ωB97M-V/C-PCM//B3LYP-D4 run on scission of the Si-N bond of Si(NH2)(OH)2-NH2 (a Si3N4 model cluster) by HF2⁻ in aqueous solution, plus 3 explicit H2O, etchant conc. 1 M, proceeding associatively on a path other than the lowest found (remark: this method missed its lab check; ωB97M-V's Si-N barriers are far below those from measured etch rates) finished: Gibbs energy barrier at 25 °C (largest rise from the reactants or any minimum reached first) = 53.2 kJ/mol
r2SCAN-D4/SMD//B3LYP-D4 run on the aqueous cleavage of the Si-O bond of Si(OSiH3)F2-OSiH3 (a cluster model of SiO2) by water (helped by NH3), 3 further explicit waters, etchant at 1 mol/L, associative path (remark: this method missed its lab check) finished: Gibbs energy barrier at 25 °C (largest rise from the reactants or any minimum reached first) = 51.9 kJ/mol, log10 of the Eyring rate per bond in s⁻¹ (25 °C, 1 mol/L of etchant) = 3.7
ωB97M-V/C-PCM//B3LYP-D4 run on aqueous cleavage of the Si-N bond of Si(NH2)-NH at a corner of the cage Si4(NH)6, whose other corners bear H (a cluster model of silicon nitride) by water, in neat water with 3 additional explicit waters, associative route (remark: this method missed its lab check; ωB97M-V's Si-N barriers are far below those from measured etch rates) finished: Gibbs energy barrier at 25 °C (largest rise from the reactants or any minimum reached first) = 86.9 kJ/mol, log10 of the Eyring rate per bond in s⁻¹ (25 °C, in pure water) = -2.4
r2SCAN-D4/SMD//B3LYP-D4 run on cleavage of the Y–O bond by aqueous F⁻ in the Y(OH)F(H2O)-OY(OH)2(H2O) cluster model of Y2O3, microsolvated by 3 additional H2O, etchant at 1 M, associative route (new group binds the metal first), not the lowest identified (remark: this method missed its lab check; the metal has fewer neighbors than in many solids, so may react far more easily than its film; the metal may hold too few waters; ωB97M-V's barriers on metals are below measured ones; forms with a further bridge, which can be much lower, were left out) finished: Gibbs energy barrier at 25 °C (largest rise from the reactants or any minimum reached first) = 44.7 kJ/mol
ωB97M-V/SMD//B3LYP-D4 run on oxidation of the Si–Ge bond in the SiGe cluster model SiH(SiH3)2-GeH3 by H2O2 in aqueous solution, multistep oxidation in 1 M etchant with 3 extra explicit solvent waters (remark: this method missed its lab check; ωB97M-V's barriers for Ge and SiGe are far above those from measured etch rates) finished: Gibbs energy barrier at 25 °C (largest rise from the reactants or any minimum reached first) = 137.7 kJ/mol, log10 of the Eyring rate per bond in s⁻¹ (25 °C, 1 mol/L of etchant) = -11.3, log10 of the second-order Eyring rate constant per bond in L mol⁻¹ s⁻¹ (25 °C, dilute limit) = -11.3
LC-ωPBE-D3(BJ)/SMD//B3LYP-D4 run on scission of the boron–fluorine bond of the anion [B(OH)2F-F]⁻ by aqueous OH⁻, 1 M etchant, +3 explicit H2O, dissociative route (remark: this method missed its lab check; continuum solvation is poor at so high a charge) finished: Gibbs energy barrier at 25 °C (largest rise from the reactants or any minimum reached first) = 86.3 kJ/mol, log10 of the Eyring rate per bond in s⁻¹ (25 °C, 1 mol/L of etchant) = -2.3
PBE0-D3(BJ)/SMD//B3LYP-D4 run on the aqueous cleavage of the Si-H bond of Si(SiH3)2(OH)-H (a cluster model of silicon) by OH⁻, 3 further explicit waters, etchant at 1 mol/L, associative path (remark: this method missed its lab check) finished: Gibbs energy barrier at 25 °C (largest rise from the reactants or any minimum reached first) = 58.7 kJ/mol, log10 of the Eyring rate per bond in s⁻¹ (25 °C, 1 mol/L of etchant) = 2.5
r2SCAN-D4/SMD//B3LYP-D4 run on wet-etch reaction in which aqueous HF2⁻ breaks the Si-Si bond of silicon modeled as a Si(SiH3)2(OH)-SiH3 cluster, 1 M etchant, 2 more waters treated explicitly, associative channel (remark: this method missed its lab check) finished: Gibbs energy barrier at 25 °C (largest rise from the reactants or any minimum reached first) = 77.2 kJ/mol, log10 of the Eyring rate per bond in s⁻¹ (25 °C, 1 mol/L of etchant) = -0.7
r2SCAN-D4/SMD//B3LYP-D4 run on breaking of the Ge-H bond by aqueous OH⁻ in germanium modeled as the cluster Ge(GeH3)2(OH)-H, 1 M etchant, 3 more waters treated explicitly, associative channel (remark: this method missed its lab check; rough, as its top isn't a saddle; ωB97M-V's barriers for Ge and SiGe are far above those from measured etch rates) finished: Gibbs energy barrier at 25 °C (largest rise from the reactants or any minimum reached first) = 93.5 kJ/mol, log10 of the Eyring rate per bond in s⁻¹ (25 °C, 1 mol/L of etchant) = -3.6
ωB97M-V/C-PCM//B3LYP-D4 run on the aqueous cleavage of the Si-Si bond of Si(OH)3-SiH3 (a cluster model of silicon) by F⁻, 2 further explicit waters, etchant at 1 mol/L, associative path (remark: this method missed its lab check; B3LYP-D4 and ωB97M-V disagree, so the saddle may be misplaced) finished: Gibbs energy barrier at 25 °C (largest rise from the reactants or any minimum reached first) = 35.6 kJ/mol, log10 of the Eyring rate per bond in s⁻¹ (25 °C, 1 mol/L of etchant) = 6.6
LC-ωPBE-D3(BJ)/SMD//B3LYP-D4 run on breaking of the In-N bond in a cluster model of InN, In(OH)F(H2O)-NHIn(OH)2(H2O), on reaction with HF2⁻ in the aqueous phase, microsolvated by 3 additional H2O, etchant at 1 M, associative route (new group binds the metal first), not the lowest identified (remark: this method missed its lab check; the metal has fewer neighbors than in many solids, so may react far more easily than its film; the metal may hold too few waters; ωB97M-V's barriers on metals are below measured ones; forms with a further bridge, which can be much lower, were left out) finished: Gibbs energy barrier at 25 °C (largest rise from the reactants or any minimum reached first) = 78.8 kJ/mol
LC-ωPBE-D3(BJ)/SMD//B3LYP-D4 run on Si-O bond breaking by H3PO4(aq) in SiO2 modeled as a Si(OSiH3)3-OSiH3 cluster, 1 M etchant, 3 more waters treated explicitly, associative channel (remark: this method missed its lab check) finished: Gibbs energy barrier at 25 °C (largest rise from the reactants or any minimum reached first) = 75.1 kJ/mol, log10 of the Eyring rate per bond in s⁻¹ (25 °C, 1 mol/L of etchant) = -0.4